{"compound": "PdCu₄₇Ge₆", "space_group": "P1", "method": "r²SCAN", "bulk modulus B [GPa]": 151}
{"compound": "Sc3Hf2Sn3", "space_group": "Cmcm", "method": "r²SCAN", "bulk modulus B [GPa]": 95}
{"compound": "lanthanum monoxide (LaO)", "space_group": "P3̄m1", "method": "r2SCAN+rVV10", "bulk modulus B [GPa]": 57}
{"compound": "NaLi₅Co₈Al₁₀", "space_group": "P4mm", "method": "GGA-PBEsol", "bulk modulus B [GPa]": 33}